Computed values

crystal  space group  method  result
MgRh2Ga  P4/mmm  DFT-r2SCAN  zz component of the Mg electric-field-gradient tensor in its principal axis system -0.38 ×10²¹ V/m²; EFG asymmetry parameter η at the Mg site 0.00; Mg quadrupolar coupling magnitude 1.84 MHz; highest-frequency Mg NQR line 0.553 MHz; zz component of the Rh electric-field-gradient tensor in its principal axis system -1.28 ×10²¹ V/m²; EFG asymmetry parameter η at the Rh site 0.06
L12 TmIn3  -  DFT-r2SCAN  zz component of the Tm electric-field-gradient tensor in its principal axis system 0.00 ×10²¹ V/m²; zz component of the In electric-field-gradient tensor in its principal axis system 11.8 ×10²¹ V/m²; EFG asymmetry parameter η at the In site 0.00; In quadrupolar coupling magnitude 221 MHz; highest-frequency In NQR line 36.9 MHz